{"formula": "clean Si0.25Ge0.75(001)-2×1", "case": "band of the antisymmetric Si-H stretch of SiH2 bonded to two Si (one mode per cell) at the reacting site after the step Si2H6(g) → Si2H5* + H* (at the two atoms of one dimer (bare Si and bare Si)), 2.5 nm² surface cell", "xc": "r2SCAN+rVV10", "remark": "the product may have lower forms", "avg. bond length (stretching bonds) [Å]": 1.489, "Cartesian interatomic force constant along the bond [eV/Å²]": 16.4}
{"formula": "the gas-phase dissociative electron attachment e⁻ + ZnCl2(PH3) → ZnCl2⁻ + PH3", "xc": "r2SCAN-D4//ωB97X-D3(BJ)", "remark": "not checked against measurements", "thermodynamic threshold energy at 0 K [eV]": -0.74}
{"formula": "single O atom adsorbed on the bare Ta-terminated θ-TaN(0001) surface", "xc": "transition-state theory on r2SCAN+rVV10 with rev-vdW-DF2's prefactor", "remark": "this method missed its lab check on barriers; the program warned about an electronic state; the slab's magnetism may be an artefact", "per-path rate constant for hopping in the lowest-barrier direction at 25 °C [s⁻¹]": 0.52, "per-path rate constant for hopping in the lowest-barrier direction at 100 °C [s⁻¹]": 250, "per-path rate constant for hopping in the lowest-barrier direction at 250 °C [s⁻¹]": 280000, "per-path rate constant for hopping in the lowest-barrier direction at 400 °C [s⁻¹]": 1.4e+07}
{"formula": "α-Ga2O3", "case": "Fe_i defect, orientation-averaged, defect charge +2, spin moment 4 μ_B, neglecting scattering by free electrons and holes", "xc": "r2SCAN + T-matrix and Boltzmann transport", "remark": "this method missed its lab check on dopants that give free carriers; the defect's scattering is probably a little low; leaves out scattering by the defect's spin or reorientation", "critical defect concentration for a 10% drop in κ_L at 300 K [cm⁻³]": 2.9e+19, "critical defect concentration for a 50% drop in κ_L at 300 K [cm⁻³]": 5.3e+20}
{"formula": "F on O's site in amorphous Ga-Zn oxide (Ga:Zn = 5:1)", "case": "at an O site originally bonded to Ga at 1.85 Å, Ga at 1.85 Å, Ga at 1.89 Å", "xc": "hybrid DFT (HSE06)", "remark": "a learned potential made the glass; not checked against measurements; one site in one model; a lower form of another sort isn't counted", "energy of reaction of ½F2 with the oxygen vacancy of charge 0 to give a filled site of charge +1 (Fermi level at the bottom of the conduction band, negative if energetically favourable) [eV]": -2.90, "energy of reaction of ½F2 with the oxygen vacancy of charge +2 to give a filled site of charge +1 (Fermi level at the bottom of the conduction band, negative if energetically favourable) [eV]": -3.24}
{"formula": "amorphous InGaZnO_x (In/Ga/Zn molar ratio 10/1/1)", "case": "O atom (bonded to 4 In; 2.86 Å from the defect) at interstitial H (charge -1; as a hydroxyl; nearest metals In at 2.4 Å, In at 2.5 Å, In at 2.6 Å, In at 2.9 Å and In at 3.1 Å)", "xc": "HSE06 on r2SCAN geometries", "remark": "such values missed their lab check; a learned potential made the glass; it may ionize in a larger cell; metals trap two of the electrons, and in HSE06 such forms are almost never as stable as charge +1", "¹⁷O quadrupole coupling C_Q (eQV_zz/h) [MHz]": 2.17}
{"formula": "aniline adsorbed on Si(100)-(2×1), with one Cl on each dimer atom", "case": "undissociated, 0.85 molecules/nm²", "xc": "r2SCAN+rVV10", "shortest nonbonded C···Cl distance between adsorbate C and surface Cl [Å]": 3.35}
{"formula": "ThCr2Si2-type YIr2Si2", "xc": "RPBE + Boltzmann transport", "remark": "the same calculation in r2SCAN missed its lab check", "ρ_a(295 K), phonon-limited [micro-ohm cm]": 27.7, "c-axis phonon-limited resistivity at 295 K [micro-ohm cm]": 12.1, "ρ_ph,avg at 295 K (average over directions) [micro-ohm cm]": 19.4}